Computed values

tetragonal titanium trialuminide [I4/mmm, #139], F hopping between interstitial positions / r²SCAN+rVV10 on rescaled r²SCAN geometries (remark: not checked against measurements) / migration barrier for diffusion within the (001) plane (without zero-point energy) 0.16 eV / migration barrier for diffusion within the (001) plane (with zero-point energy from r2SCAN) 0.14 eV
SiHCl2 + F channel of gas-phase SiHFCl2 dissociation / ωB97M-V//ωB97X-D3(BJ) (remark: not checked against measurements) / bond dissociation energy at 0 K 6.66 eV
amorphous InGaZnO4 quenched at 3 K/ps, O atom (neighbours Zn at 1.97 Å (which has 4 O), In at 2.23 Å (6 O), In at 2.26 Å (6 O), In at 2.27 Å (6 O)), defect-free, quenched sample 4, 1 eV broadening, energy scale calibrated to ZnO's measured peak / r²SCAN with half a core hole (remark: such values missed their lab check; a learned potential made the glass) / onset of the O K-edge absorption (where the cross-section reaches 0.25 Mb) 531.48 eV / centroid of the O K-edge absorption (over 528 to 548 eV) 538.28 eV / peak energy of the O K-edge absorption (1st of 3 peaks) 533.1 eV / peak energy of the O K-edge absorption (2nd of 3 peaks) 537.0 eV / peak energy of the O K-edge absorption (3rd of 3 peaks) 539.2 eV
Nb [Im-3m], Cu on Nb's site at the top of the slip by 1/2[1-11] on (110) / r2SCAN / Bader charge of Cu (on the site nearest the fault plane) -0.90 e / distance from Cu to its nearest atom (on the site nearest the fault plane) 2.729 Å / Bader charge of Cu (far from the fault) -0.87 e / distance from Cu to its nearest atom (far from the fault) 2.84 Å / relaxation volume (far from the fault) -5.9 Å³
MoO2Cl* → MoOCl* + O* on the Si-terminated Mo5Si3(110) surface / rev-vdW-DF2 (remark: this method missed its lab check; the saddle has no imaginary mode on a rigid slab) / activation barrier from the adsorbed reactant 0.42 eV
a 4-atom Cu cluster on Ir(111), lowest form found, unreacted with the surface / RPBE (remark: the same calculation in r2SCAN+rVV10 missed its lab check) / binding energy per atom against isolated adatoms (positive if bound) 0.16 eV / energy to detach one atom as an isolated adatom 0.21 eV / energy per atom relative to the bulk metal 0.14 eV / binding energy per atom against free atoms (positive if bound) 2.90 eV / energy to split into adsorbed clusters of 2 and 2 atoms 0.42 eV
(111)-oriented polar orthorhombic Hf0.5Zr0.5O2 (space group Pca2_1) between short-circuited nitrogen-terminated WN(0001) electrodes, 6 cation planes thick, ordered alloy, NiAs-type WN strained to fit the film, abrupt single-domain model, polarization counted from cubic fluorite / r²SCAN+rVV10 (remark: not checked against measurements; an electrode reconstructed) / out-of-plane zero-field polarization of the structure in the film's middle (counted from cubic fluorite) 37.3 μC/cm² / electric displacement field in the film's middle 39.1 μC/cm² / out-of-plane strain in the film's middle (relative to the bulk at the same in-plane lattice) 0.0 %
an interstitial N2 molecule in amorphous In-Ga oxide (In:Ga = 2:1), at a site beside a void where it rests at charge 0 as an N2 molecule, with N bonded to no metal, and N bonded to In at 2.48 Å, Fermi level at the conduction band minimum, against N2 gas / DD-PBE0 (remark: a learned potential made the glass; not checked against measurements; without dispersion; one site in one model) / formation energy (charge 0) 2.78 eV
the reaction CH2C(O)N* → CH2CN* + O* on Cu(111) / harmonic transition-state theory on rev-vdW-DF2 (remark: this method missed its lab check on barriers) / log10 of the forward rate constant in s⁻¹ (200 °C) 4.7 / log10 of the forward rate constant in s⁻¹ (300 °C) 6.2 / log10 of the forward rate constant in s⁻¹ (400 °C) 7.3 / log10 of the backward rate constant in s⁻¹ (300 °C, per site at unit coverages) 6.0
monoclinic HfO2 [P21/c], H on O's site, threefold O site, charge -1, H relaxed off the site, no free-carrier scattering, 1e20 defects/cm³, averaged over directions / PBEsol (partly with r²SCAN force constants) + T-matrix and Boltzmann transport (remark: the same calculation in r2SCAN missed its lab check on dopants that give free carriers; the defect's scattering is probably a little low; the change in the bonds probably reaches beyond the atoms calculated; the host's anharmonic force constants fit less well than usual; rough, as an atom is too loosely held to be harmonic) / lattice thermal conductivity at 300 K (with only the defect's force-constant change) 10.0 W/(m K)
Al substituting for Ru at the Σ3 (111)[1-10] symmetric tilt grain boundary in CsCl-type RuAl, 1.62 solute atoms per nm² / LAK + Landauer transport (remark: the same calculation in r2SCAN missed its lab check on pure metals' clean boundaries; may not be converged) / specific resistance added to the clean boundary's 0.56 fΩ m² / specific resistance 2.09 fΩ m² / mean electron reflection probability 74.4 % / Landauer conductance per area 0.3554 ×10¹⁵ S/m²
hydrogen-passivated (2×1) reconstruction of the silicon (001) surface, outside the reaction site, reaction SbH3(g) → SbH2* + H* (dissociative adsorption) at the two atoms of one dimer (bare Ge and bare Ge), 2.36 nm² cell / RPBE//r²SCAN+rVV10 (remark: r2SCAN+rVV10 missed its lab check on barriers) / activation barrier (from the adsorbed state) 0.42 eV / transition-state energy (relative to the separated reactants) 0.22 eV / reverse barrier 1.70 eV
gas-phase reaction Rh(CH2CHCH2)3 → Rh(CH2CHCH2) + CH2CHCH2CH2CHCH2 / PBE0-D3(BJ) (remark: the same calculation in ωB97M-V missed its lab check on main-group barriers; the saddle lies below the separated products) / activation enthalpy at 298 K (one step) 113.9 kJ/mol / activation entropy at 298 K and 1 bar (one step) -9 J/(mol K)
wurtzite GaN doped with 8.33% Lu on the cation sites, (0001) film at -2% biaxial strain, one quasi-random Ga44Lu4N48 cell, lowest unconstrained path found for polarization reversal in 48 formula units / r²SCAN+rVV10 (remark: not checked against measurements) / switching barrier 116.5 meV per formula unit
pair of neutral Be and Ag atoms in vacuum, lowest electronic state found / scalar-relativistic r²SCAN / energy of the next electron configuration found above the lowest (0.8 Å apart) 0.37 eV / energy of the next electron configuration found above the lowest (0.9 Å apart) 0.62 eV / energy of the next electron configuration found above the lowest (1 Å apart) 0.74 eV / energy of the next electron configuration found above the lowest (1.1 Å apart) 0.83 eV / energy of the next electron configuration found above the lowest (1.2 Å apart) 0.90 eV / energy of the next electron configuration found above the lowest (1.3 Å apart) 0.97 eV
Ni(CH2CHCH)* → Ni* + CH2CHCH* step on aluminum/nickel-terminated NiAl(110) / RPBE//rev-vdW-DF2 (remark: this method puts whole depositions too far uphill) / reaction energy (each species adsorbed separately) 0.56 eV